Computed values

* wurtzite-structure Al0.75Sc0.25N with 12.5% cation-site occupancy by silicon and 4.17% charge-compensating metal-site vacancies, cell and ions relaxed to zero stress, single Al28Sc12Si6N48 SQS cell: r2SCAN+rVV10 effective coordination number of aluminum 3.9, average bond distance of Al to its bonded neighbors 1.893 Å, effective coordination number of silicon 3.9, average bond distance of Si to its bonded neighbors 1.764 Å, effective coordination number of scandium 4.1, average bond distance of Sc to its bonded neighbors 2.087 Å
* W(CO)5 + CH3OH → WH(CH3O)(CO)5 (gas phase, oxidative addition): ωB97X-D3(BJ) Δ‡S at 298 K and 1 bar (singlet PES, referenced to separated reactants) -152.0 J/(mol K), ZPE(TS) − ΣZPE(isolated reactants) for the singlet path -10.7 kJ/mol
* Ru_Ni at the Σ3 (112)[1-10] STGB in CsCl-type NiAl, solute coverage of one atom per 0.80 nm²: DFT (r2SCAN) (remark: not checked against measurements) E_seg at the most stable segregation site, relative to a substitutional site in bulk NiAl (negative if bound) -0.11 eV
* a single Ir adatom on two layers of pseudomorphic Ir on Ru(0001): RPBE (remark: the same calculation in r2SCAN+rVV10 missed its lab check on metal adatoms; the added element's arrangement is assumed) adsorption energy relative to the free atom (negative = bound) -5.030 eV
* a-InGaZnO (In:Ga:Zn = 3:2:1), O atom (neighbours Ga at 1.99 Å (which has 5 O), In at 2.08 Å (5 O), In at 2.13 Å (5 O), In at 2.63 Å (6 O); 2.96 Å from the defect) at an O vacancy (charge +1; the missing O was bonded to 1 In, 1 Ga and 1 Zn; nearest metals In at 2.2 Å, Ga at 2.5 Å, Zn at 2.6 Å, Zn at 2.7 Å and In at 3.4 Å): LAK on r2SCAN geometries (remark: a learned potential made the glass; it may ionize in a larger cell; this form is never the stable one in HSE06) spin-up minus spin-down s-electron count in the atomic PAW sphere 0.007 electrons, p-projected spin density integrated over the atomic PAW sphere 0.029 electrons
* IrAl [Pm-3m], free-standing 0.83 nm diameter [100] nanowire, 12 atoms per repeat, as Al6Ir6: RPBE on rescaled r2SCAN geometries DOS at E_F 0.421 states/(eV atom)
* the aqueous equilibrium C3H3O4⁻ ⇌ C3H2O4²⁻ + H⁺, ligand, in any protonation state: malonate: PBE0-D3(BJ)/SMD//B3LYP-D4 with no outer waters and a literature proton hydration energy (remark: the same calculation in ωB97M-V/SMD missed its lab check; the method's mean absolute error on like measurements is 3.8 log units) pK_a at 25 °C 14.7
* transition state in the aqueous cleavage of the Si-Si bond of SiH3-SiH3 (a cluster model of silicon) by HF with HCl, 3 further explicit waters, etchant at 1 mol/L, its parts already together, direct path with no adduct; at this point: Si-F forms, Si-Si breaks and 2 H transfers: ωB97M-V/SMD//B3LYP-D4 Si-Si WBO (bond to leaving group) 0.61, IAO-derived charge of the silicon center 0.77 e, IAO partial charge of the leaving silicon atom 0.10 e, Si-F Wiberg bond order (forming bond) 0.37
* the hcp Ru(0001) / 7.2 F atoms per nm² / CsCl-type RuAl(110) junction, listed from the bottom up, matched at 15:8 surface cells, strained by up to 2%, close-packed rows parallel: DFT-PBEsol (remark: the same calculation in r2SCAN missed its lab check; an idealized interface; the parted faces rebuild; a lower structure may exist) W_sep (weakest cleavage plane) 2.74 J/m²
* surface-hydroxylated m-HfO2(-111) (2.3 OH_t and 2.3 OH_br per nm²), C atom (bonded to 3 H and N; one of 6 alike) of intact adsorbed HfCp(NMe2)3, adsorbed at a surface density of 0.76 × 10¹⁴ per cm²: PBEsol ΔSCF on r2SCAN+rVV10 geometries (remark: not checked against measurements) C 1s core-level shift (CLS) from the C site with 3 H and one N as bonded neighbors in gas-phase Hf(C5H5)(NMe2)3 -0.16 eV
* gaseous Co(OAc)2, name: bis(acetato)cobalt: ωB97M-V//ωB97X-D3(BJ) (remark: an electronic state is unsure) cation relaxation energy (E_relaxed − E_neutral geometry) -0.92 eV
* Si, zinc–arsenic defect pair (Zn_Si–As_Si), charge 0, spin 1/2, about Cs symmetry, nucleus: Si with 4 Si at 2.35 to 2.36 Å, 3.81 Å from the atom with the most spin, mean of 2 alike, the higher in isotropic coupling's size of 2 such: PBEsol on HSE06 geometries (remark: the isotropic part lacks core polarization) isotropic part of the ²⁹Si hyperfine tensor -5.31 MHz, anisotropic ²⁹Si hyperfine constant b (A∥ = a + 2b) -2.38 MHz
* reaction Ti(CH3CH(CH3)O)4* + H* → Ti(CH3CH(CH3)O)3* + CH3CH(CH3)OH* on Si-terminated C49-TiSi2(021) (axes a < c < b): rev-vdW-DF2 (remark: the saddle is only one stage's, and another may be higher; a lower path, on which other bonds change too, may exist; DFT didn't follow the whole path) titanium-oxygen distance in the activated complex (bond being broken) 2.19 Å, transition-state O–H distance for the bond being formed 1.32 Å, rigid-slab imaginary frequency at the first-order saddle point, given as a positive number 1330 1/cm, Q_ads^TS (Bader, net) -0.40 e, ΔZPE‡ (forward) -0.11 eV
* low-density a-InGaZnO4 (ρ = 4.75 g/cm³), O atom (bonded to 1 In and 2 Ga; 2.74 Å from the defect) at interstitial H (charge -1; as a hydroxyl; nearest metals Zn at 2.5 Å, In at 2.6 Å, Zn at 2.6 Å, In at 3.0 Å and Zn at 3.0 Å): DFT (r2SCAN) (remark: not checked against measurements; a learned potential made the glass; it may ionize in a larger cell; metals trap two of the electrons, and in HSE06 such forms are almost never as stable as charge +1; without the cell's charged background, about 0.2 eV higher per unit of positive charge; with the core hole its sign may differ) initial-state O 1s core-level shift (CLS) from the mean O binding energy in the defect-free film -0.07 eV, initial-state contribution to the O 1s binding energy shift, referenced to the same atom with no defect present -0.23 eV
* W, helium hopping between interstitial positions, path: the lowest for long-range travel: DFT-PBEsol (remark: this method missed its lab check) ΔP_min, lowest principal value of the transition-state elastic dipole tensor less the orientational average of the ground-state one (P > 0 for expansion) -1.3 eV, ΔP_2 (ΔP_1 ≤ ΔP_2 ≤ ΔP_3), principal values of the saddle-point elastic dipole minus the orientation-averaged ground-state dipole, positive = expansive 1.3 eV, ΔP_max, largest principal elastic dipole of the transition state after subtracting the orientation-averaged ground-state dipole (positive for dilatation of the crystal) 1.6 eV
* one Ta atom replacing one Al atom 4.0 Å under the Al-terminated (110) face of Al3Ta: rev-vdW-DF2 (remark: this method missed its lab check on pure metals) formation energy of substitutional Ta on the Al site (referenced to the elemental solids) 0.92 eV
* reaction Ir(EtCp)(cod)* → Ir(cyclo[CCH2CH2CHCHCH2CH2CH])(EtCp)* + H* on Ir(211), cod: 1,5-cyclooctadiene: rev-vdW-DF2 (remark: this method puts whole depositions too far uphill) reaction energy at infinite separation of the adsorbed species -1.52 eV
* protolytic elimination of HCl from MoCl5 + HCOOH to form Mo(HCOO)Cl4 in the gas phase: PW6B95-D3(BJ)//ωB97X-D3(BJ) (ωB97X-V for some structures) (remark: the same calculation in ωB97M-V missed its lab check on transition metals' reaction enthalpies) ΔH_rxn at 298 K -5.1 kJ/mol
* freestanding 6-cation-layer (100) slab cleaved from bulk C2/m β-Ga2O3, 12.2 × 3.0 × 5.8 Å cell setting, 2×1 lateral supercell, uptake of 2 HF per 35 Å² of each surface: r2SCAN+rVV10 (remark: not checked against measurements) surface excess stress parallel to the cell edge of length 6.08 Å (positive values indicate tension) -0.54 N/m, diagonal component of the surface stress tensor perpendicular to the 6.08 Å lattice vector (tension taken as positive) 0.55 N/m, magnitude of the surface shear stress along the 6.08 Å cell edge 0.01 N/m
* substitutional Mo on one Al site 2.3 Å below the Al-terminated θ-CuAl2(001) surface: BEEF-vdW on rescaled rev-vdW-DF2 geometries (remark: the same calculation in rev-vdW-DF2 missed its lab check on pure metals) formation energy of substitutional Mo on the Al site (referenced to the elemental solids) 0.87 eV, impurity segregation energy, E(this site) − E(same site type 4.7 Å deep) 0.25 eV
* a-InGaZnO (In:Ga:Zn = 4:1:1), Zn atom (bonded to 3 O; to 4 O without the defect; 2.27 Å from the defect) at an O vacancy (charge 0; the missing O was bonded to 3 In and 1 Zn; nearest metals In at 1.7 Å, In at 2.1 Å, Zn at 2.3 Å, In at 2.4 Å and Zn at 3.3 Å): DFT (r2SCAN) (remark: not checked against measurements; a learned potential made the glass; it may ionize in a larger cell; with the core hole its sign may differ) initial-state Zn 1s core-level shift (CLS) from the mean Zn binding energy in the defect-free film 0.40 eV, initial-state contribution to the Zn 1s binding energy shift, referenced to the same atom with no defect present 0.79 eV
* non-crystalline SiO2 carrying 4.1 Si-CH3 moieties per nm², etch step (*O)3Si(CH3) + HF(g) + HF(g) → (*O)3SiF + CH4(g) + HF(g) (HF replacing CH3, with a second HF as the proton's relay), four-coordinate Si site, Si-O = 1.62/1.64/1.67 Å and Si-C = 1.85 Å in the initial state, 1.85 Å bond dissociates, 1.45 nm² periodic cell: transition-state theory on HSE06-D3(BJ)//r2SCAN+rVV10 with a CCSD(T) cluster correction (remark: r2SCAN+rVV10 missed its lab check on barriers; may include the release of crowding strain; one patch of a glass that a learned potential made; one site of one small amorphous model) log₁₀ of the surface reaction rate constant k (s⁻¹) from the adsorbed state at 25 °C -31.7, log₁₀ of the surface reaction rate constant k (s⁻¹) from the adsorbed state at 250 °C -13.4, log₁₀ of the surface reaction rate constant k (s⁻¹) from the adsorbed state at 600 °C -3.7
* wurtzite BeO [P63mc], hydrogen interstitial defect, N_defect = 1e20 cm^-3, charge state -1, free-carrier scattering omitted: PBEsol (partly with r2SCAN force constants) + T-matrix and Boltzmann transport (remark: the same calculation in r2SCAN missed its lab check on dopants that give free carriers; the defect's scattering is probably a little low) lattice thermal conductivity perpendicular to the c axis at room temperature 206 W m-1 K-1, phonon thermal conductivity parallel to the c-axis at room temperature 216 W m-1 K-1
* short-circuited Pt(001)/PbTiO3(001)/Pt(001) capacitor with a tetragonal P4mm film, 17 cation planes thick, ending in TiO2, fcc Pt strained to fit the film, abrupt single-domain model, with Zr in place of all the outermost cations at its top interface: PBEsol with a finer k-mesh on r2SCAN+rVV10 geometries (remark: not checked against measurements) energy of the up-polarized state relative to the down-polarized state -1.00 J/m²